First-principles data

compound, system, method, remark, result
gaseous Hf(NH2)2(NMe2)2⁺, "doublet, cation of: diamidobis(dimethylamido)hafnium", ωB97X-D3(BJ), -, zero-point energy 5.771 eV
free-standing (111) slab of nonpolar orthorhombic (Pbcn) HfO₂ with 3 cation layers, "Miller indices referred to a 4.9 × 5.7 × 5.2 Å cell, clean surface", HSE06 on r²SCAN+rVV10 geometries, not checked against measurements; it may have no barrier to the lower form; only metastable; the k-mesh can miss a band edge, average ionization potential of the two surfaces 7.75 eV; χ (mean of both faces) 2.23 eV; calculated bandgap energy (counting any surface states) 5.52 eV
α-cristobalite SiO₂(101) surface with a single-silanol density of 4.9 nm⁻², "reaction O-SiMe3* + SiCl4 → O-SiCl3* + SiMe3Cl (inhibitor's displacement; following O-H* + SiMe3(NMe2) → O-SiMe3* + HNMe2; the grafted Si is bonded to one O of the surface), surface supercell of 1.63 nm²", transition-state theory on ωB97M-V//r²SCAN+rVV10 with a CCSD(T) cluster correction, not checked against measurements, log10 of the rate coefficient in s⁻¹ for crossing the barrier out of the adsorbed state at 300 °C -15.8; log10 of the rate coefficient in s⁻¹ for crossing the barrier out of the adsorbed state at 400 °C -12.0
reaction AlClI₃(a) → AlI₃(a) + Cl(a) on Al-terminated γ-TiAl(110), -, rev-vdW-DF2, this method missed its lab check; a bond is so stretched that an adsorbate may be little more than its pieces; the saddle has no imaginary mode on a rigid slab; a reactant or product has no intact minimum; further bonds break past the saddle, "intrinsic activation energy of the surface step, from the adsorbed reactant 0.04 eV"